DFT results

With GGA-PBEsol, we obtain for the (11-20) surface of CrCdSTe (P3m1) (3.8 Å film) an ionization energy of 4.31 eV. Calculations on a two-dimensional crystal of HfTaS2Te2 (P2/m) (3-layer) with r2SCAN+D3(BJ) yield a density of states within about 0.2 eV of the Fermi level of 0.474 states/eV per atom.